PBE0-D3(BJ) gives gaseous In(NMe2)2 an In-L bond length (L bound through N) of 2.110 Å, a q(In) of the central atom, IAO of 0.55 e and a q(In) of the central atom from Bader analysis of 0.89 e.
ωB97X-D3(BJ) gives gaseous In(NHMe)3⁻ (doublet, anion of: tris(methylamido)indium) a distance from the indium centre to a ligand nitrogen atom of 2.129 Å and an angle between two In–N bonds of 106 °.
B3LYP-D4/C-PCM predicts that TS1 for In–N bond cleavage in In(OH)<sub>2</sub>(H<sub>2</sub>O)-NHIn(OH)<sub>2</sub>(H<sub>2</sub>O) (InN cluster model) by aqueous HF<sub>2</sub>⁻ (3 further explicit waters, etchant at 1 mol/L, a path on which the metal first binds the new group; at this point: In-F forms) has an interatomic distance r(In-N) for the bond to the departing group of 2.177 Å, an imaginary-mode frequency ν<sub>i</sub> (magnitude) of 109 cm⁻¹, an interatomic distance r(In-F) for the developing bond of 2.808 Å and an angle between the incoming and leaving groups at the reaction center of 152 °.
ωB97X-D3(BJ) predicts that gaseous In(NHMe) (name: (methylamido)indium) has an In–N separation of 2.069 Å.
B3LYP-D4/C-PCM predicts that the first intermediate in the aqueous cleavage of the In-N bond of [In(OH)3-NH2]⁻ (a cluster model of InN in an alkali) by HF2⁻ (3 further explicit waters, etchant at 1 mol/L, a path on which the metal first binds the new group; at this point: with the bond whole and a new group other than water on the metal) (remark: continuum solvation is poor at so high a charge) has an interatomic distance r(In-N) for the bond to the departing group of 2.235 Å, an In-F bond length (entering group) of 2.169 Å and an angle between the newly formed bond and the leaving-group bond of 85 °.
B3LYP-D4/C-PCM gives the intermediate in the aqueous cleavage of the In-N bond of InCl2(H2O)-NH2 (a cluster model of InN) by H3PO4 (3 further explicit waters, etchant at 1 mol/L, a path on which the metal first binds the new group; at this point: with the bond whole and a new group other than water on the metal) an interatomic distance r(In-N) for the bond to the departing group of 2.255 Å.
ωB97X-D3(BJ) gives gaseous In(NEtMe)2 (name: bis(ethylmethylamido)indium) a distance from the indium centre to a ligand nitrogen atom of 2.072 Å and an angle between two In–N bonds of 106 °.
PBE0-D3(BJ) predicts that gaseous In(NMe2) has an In-L bond length (L bound through N) of 2.089 Å, a q(In) of the central atom, IAO of 0.40 e and a q(In) of the central atom from Bader analysis of 0.59 e.
B3LYP-D4/C-PCM gives the second transition state in the aqueous cleavage of the In-N bond of In(OH)2(H2O)-NHIn(OH)2(H2O) (a cluster model of InN) by H2O2 (keeping its O-O bond) (3 further explicit waters, etchant at 1 mol/L, a path on which the metal first binds the new group; at this point: In-N breaks) an interatomic distance r(In-N) for the bond to the departing group of 2.910 Å and an imaginary-mode frequency ν<sub>i</sub> (magnitude) of 91 cm⁻¹.
PBE0-D3(BJ) gives gaseous In(NHMe)3 an In-L bond length (L bound through N) of 2.019 Å, a q(In) of the central atom, IAO of 1.10 e and a q(In) of the central atom from Bader analysis of 1.60 e.
B3LYP-D4/C-PCM gives the transition state in the aqueous cleavage of the In-N bond of In(OH)F(H2O)-NHIn(OH)2(H2O) (a cluster model of InN) by water (3 further explicit waters, in pure water, hydrolysis; at this point: In-N breaks) an interatomic distance r(In-N) for the bond to the departing group of 3.283 Å and an imaginary-mode frequency ν<sub>i</sub> (magnitude) of 100 cm⁻¹.
B3LYP-D4/C-PCM gives the second intermediate in In–N bond cleavage of In(OH)<sub>2</sub>(H<sub>2</sub>O)-NHIn(OH)<sub>2</sub>(H<sub>2</sub>O) (InN cluster model) by H<sub>3</sub>PO<sub>4</sub> in water (3 further explicit waters, etchant at 1 mol/L, a path on which the metal first binds the new group; at this point: with the bond whole and a new group other than water on the metal) an interatomic distance r(In-N) for the bond to the departing group of 2.214 Å.
B3LYP-D4/C-PCM predicts that the first transition state in the aqueous cleavage of the In-N bond of In(OH)2(H2O)-NHIn(OH)2(H2O) (a cluster model of InN) by H2O2 (keeping its O-O bond) (3 further explicit waters, etchant at 1 mol/L, a path on which the metal first binds the new group; at this point: In-O forms and H transfer) has an interatomic distance r(In-N) for the bond to the departing group of 2.145 Å, an imaginary-mode frequency ν<sub>i</sub> (magnitude) of 80 cm⁻¹, an interatomic distance r(In-O) for the developing bond of 3.113 Å and an angle between the incoming and leaving groups at the reaction center of 99 °.
ωB97X-D3(BJ) gives gaseous In(NCO)2 (name: bis(isocyanato)indium) a distance from the indium centre to a ligand nitrogen atom of 2.046 Å and an angle between two In–N bonds of 112 °.
B3LYP-D4/C-PCM gives the third TS of the aqueous In(OH)<sub>2</sub>(H<sub>2</sub>O)-NHIn(OH)<sub>2</sub>(H<sub>2</sub>O) + H<sub>3</sub>PO<sub>4</sub> reaction (In-N bond-breaking pathway, cluster model of InN) (3 further explicit waters, etchant at 1 mol/L, a path on which the metal first binds the new group; at this point: In-N breaks and H transfer) an interatomic distance r(In-N) for the bond to the departing group of 3.021 Å and an imaginary-mode frequency ν<sub>i</sub> (magnitude) of 143 cm⁻¹.
B3LYP-D4/C-PCM predicts that the transition state in the aqueous cleavage of the In-N bond of InCl2(H2O)-NH2 (a cluster model of InN) by acid hydrolysis with H3O⁺ (3 further explicit waters, etchant at 1 mol/L, hydrolysis; at this point: In-N breaks and H transfer) has an interatomic distance r(In-N) for the bond to the departing group of 3.012 Å and an imaginary-mode frequency ν<sub>i</sub> (magnitude) of 155 cm⁻¹.